First-principles data

Crystal, Space group, System, Theory, Remark, Result, lab value
CoPtNi₃ (1 1 0), "I4mm, #107", 3.6 Å slab, r2SCAN, -, WF 5.1 eV, -
InAl₃GaP₃As₂, "Cm, #8", -, PBEsol, -, direction-averaged hole mass m_h (harmonic mean) 0.252 m_e; mixing energy relative to InAl₄P₃As₂ and InGa₄P₃As₂ in the Imm2 structure 4.769 meV atom⁻¹, -
Ti2VGe2, P4/mbm, "(101) surface, 10.8 Å film", vdW-DF2, -, WF 4.3 eV, -
chalcopyrite CdSiAs₂, -, "palladium-on-cadmium substitution, substitution level 1/10", HSE06, -, substitution energy E_sub 0.6 eV, -
Sc₅CoGa₄ (1 1 0), "P4/mmm, #123", 4.5 Å slab, r2SCAN, -, density of states N(E) averaged over approximately E_F ± 0.2 eV 0.703 states/eV per atom; near-E_F spin polarization -7.31 %; largest local magnetic moment (spin contribution) 1.447 μB, -
MoSi₂ (0 0 1), "Pnma, #62", 12.5 Å slab, PBEsol, -, surface formation energy 2.9 J/m², -
YSeF, Pnma, "neutral Y vacancy, 24-atom cell, from the pure elements", MACE-MPA-0+D3(BJ) (machine-learned potential), "doubtful: the cell, or its vacuum, may be too small for this result", ΔE_f 6.3 eV, -
Mn₂CoZn (1 1 0), "P4mm, #99", 4.0 Å slab, HISS, doubtful, WF 4.1 eV, -
Mo2NiAl9, P1, "neutral Al-on-Mo antisite (next to 9 Al and 3 Ni), 36-atom cell", PBEsol, -, density of states N(E) averaged over approximately E_F ± 0.4 eV 0.335 states/eV per atom, -
MnSb₂S₄, "P1̄, #2", "chlorine-on-sulfur substitution (site 2 of 4), substitution level 1/16", HSE06, "not the ground state; doubtful: the moment doesn't fit the electron count, so bands are partly filled on this k-mesh", calculated largest eigenvalue gap in the neighborhood of the Fermi level 1.420 eV; calculated E_LUMO − E_HOMO 0.000 eV; total magnetic moment per cell 20 μB; largest local magnetic moment (spin contribution) 4.495 μB, "undoped MnSb2S4 (phase not stated): band gap = 1.0 eV (600 to 750 K, thermal gap, electrical conductivity)"
Ti₃MoRu₂ (1 1 0), "P4/mmm, #123", 8.7 Å slab, r2SCAN, -, WF 4.5 eV, -
FePtNi₂, "I4̄m2, #119", -, r2SCAN, -, net magnetic moment μ 1.2 μB/atom, -
TiSnS₃Se, "Pm, #6", "2D sheet, 1 ML", PET-OMat-S+D3(BJ) (machine-learned potential), -, E_form -0.8 eV/atom, -
ZnMoF6, R-3, "(11-20) surface, 5.2 Å film", HSE06, -, net magnetic moment μ 0.2 μB/atom, -
Ba₃Ti₂O₆ (1 0 1), "I4/mmm, #139", 11.7 Å slab, r2SCAN, -, surface formation energy 0.9 J/m², -
La₂Rh₃Zn, "R3̄m, #166", "neutral hydrogen interstitial, 24 atoms per supercell", r2SCAN, -, density of states N(E) averaged over approximately E_F ± 0.4 eV 0.421 states/eV per atom, -